Simulation summary

| formula | symmetry | method | theoretical band gap [eV] |
|---|---|---|---|
| Cs2SrCd2O4 | No. 12 | HSE06 | 2.81 |